## AgSb (Pmma, no. 51)
GGA-PBEsol results
refractive index at 193 nm: 0.860
extinction coefficient at 193 nm: 1.946

## 4Hb-tantalum(IV) sulfide (P6₃/mmc, no. 194)
optB86b-vdW results
remark: doubtful: it includes the strain energy of another functional's geometry
formation energy: -1.22 eV per atom
observed: TaS2 (phase not stated): formation enthalpy = -84.6 kcal/mol (298 K)